We ran r2SCAN+rVV10 on hexagonal LiOH (P6$_{3}$mc) and found that its net moment is 0.00 μB/atom.

When GdCuAl2 (R-3m) is calculated with DFT (r2SCAN), the net moment is 1.92 μB/atom.

When AgErS2 (I41md) is calculated with DFT (r2SCAN) (remark: 4f moments left out), the net moment is 0.00 μB/atom.

We ran DFT (r2SCAN) on orthorhombic AlGd$_{2}$Si$_{2}$ (Immm) and found that its shear modulus is 60 GPa and its Young's modulus is 148 GPa.

We ran r2SCAN+rVV10 on FeGeO3Br (R-3) and found that its largest atomic moment is 3.92 μB, its magnetisation is 0.00 T and its lead of parallel spins over the best other order is -17 meV per magnetic atom.

We ran r2SCAN+D4 on SbI3 (P21/c) and found that its density is 4.91 g/cm³ and its energy above competing phases is 25 meV/atom. Experiment gives SbI3 (rhombohedral, R-3) a density of 4.92 g/cm³ (298 K).

When monoclinic TiLa$_{8}$P (C2) is calculated with DFT (r2SCAN), the volume is 32.6 Å³/atom.

We ran r2SCAN+rVV10 on orthorhombic ScYSe$_{3}$ (Cmcm) and found that its computed least direct gap is 0.95 eV.